Calculated properties

| Compound | Symmetry | Case | Functional | Conduction-band effective mass [mₑ] | measured |
|---|---|---|---|---|---|
| P₂S₅ | Fdd2, No. 43 | - | DFT-PBE | 0.66 | - |
| ordered Ge₀.₅Si₂.₅N₄ | Pm, No. 6 | -1.2% equibiaxial strain in (001) | GFN1-xTB (tight binding) | 0.84 | - |
| AlSb | F4̄3m, No. 216 | +2.4% biaxial strain in (111), no Poisson relaxation | DFT-PBEsol | 0.16 | unstrained AlSb (zincblende, F-43m): electron mass = 0.39 m_e (X minimum) |
| ordered W₀.₅Mo₀.₅O₃ | P2₁/m, No. 11 | - | rev-vdW-DF2 | 0.51 | - |
| CuPt-ordered GaAlAs2 | R3m | - | PBE+D3(BJ) | 0.06 | - |
| MgCd₂Se₃ | P2₁, No. 4 | uniaxially strained by -0.5% along [010] | mBJ | 0.22 | - |
| Ag₂Mg₂CS | P4mm, No. 99 | fixed Na₂Mg₂CS cell | DFT-PBEsol | 0.14 | - |
| ZnTlGaO₄ | R3m, No. 160 | uniaxially strained by -1% along [112̄0] | vdW-DF-cx | 0.11 | - |